- Sr2Cu2Ga (P-3m1): DFT (r2SCAN) mean atomic volume 27.9 Å^3/atom